Computed values

Mg2CdZnSe4 (Amm2) | PET-OMAD-S (machine-learned potential) | ΔEf -0.90 eV per atom
MgCd2O3 (Cc) | WC | ΔEf -1.61 eV per atom
KNaAl2Si2 (P4mm) | r2SCAN | ΔEf -0.14 eV per atom
Ti3C2Sn MAX phase (P6_3/mmc) | HSE06 | ΔEf -0.94 eV per atom
Cd4HgSTe4 (R3m) | r2SCAN | ΔEf -0.51 eV per atom
Al3P2As (C2/m) | PET-OMAD-S (machine-learned potential) | ΔEf -0.25 eV per atom
HfPtNiCu (Pmmm) | HSE06 | ΔEf -0.53 eV per atom
Ba3SSe2 (P-3m1) | PBEsol | ΔEf -2.09 eV per atom
Li2CuPS4 (I-4) | SCAN+rVV10 | ΔEf -0.91 eV per atom
LiAg3 (Pm-3m) | rVV10 | ΔEf -0.14 eV per atom
Pb3ZnS3Te (Pm) | r2SCAN | ΔEf -0.55 eV per atom
K2BaMo2O8 (R-3m) | optB86b-vdW (remark: doubtful: it includes the strain energy of another functional's geometry) | ΔEf -2.52 eV per atom